First-principles data

Mg2Mo3O8 (space group R3m) was studied in r2SCAN meta-GGA, where its G equals 72 GPa and its Young's modulus of elasticity equals 185 GPa.
Within r2SCAN meta-GGA, ordered Sr0.5Ca0.5Ga2 (space group P6/mmm, #191) is found to have a G of 36 GPa and a Young's modulus of elasticity of 88 GPa.
CsBaVO4 (space group P212121) was studied in r2SCAN meta-GGA, where its G equals 23 GPa and its Young's modulus of elasticity equals 61 GPa.
GaCrF6 (space group Imma, #74) was studied in r2SCAN+U, where its G equals 44 GPa and its Young's modulus of elasticity equals 109 GPa.
Within r2SCAN+rVV10, TiTe5 (space group Cmcm, #63) is found to have a G of 11 GPa and a Young's modulus of elasticity of 30 GPa.
TiTaO4 (space group P-421m, #113) was studied in r2SCAN+U, where its G equals 103 GPa and its Young's modulus of elasticity equals 269 GPa.
SrCo2(AsO4)2 (space group P-1, #2) was studied in r2SCAN+U, where its G equals 36 GPa and its Young's modulus of elasticity equals 92 GPa.
hexagonal delafossite CuScO2 was studied in r2SCAN meta-GGA, where its G equals 49.1 GPa and its Young's modulus of elasticity equals 133 GPa.
Within r2SCAN meta-GGA, BaCaTaN3 (space group P21) is found to have a G of 31 GPa and a Young's modulus of elasticity of 83 GPa.
Within r2SCAN+rVV10, Cs2PdI2Cl4 (space group I4/mmm) is found to have a G of 11 GPa and a Young's modulus of elasticity of 28 GPa.
LiNbO3-type MgTiO3 was studied in r2SCAN+U, where its G equals 93 GPa and its Young's modulus of elasticity equals 238 GPa.
TaVC2 (space group R-3m, #166) was studied in r2SCAN meta-GGA, where its G equals 223 GPa and its Young's modulus of elasticity equals 533 GPa.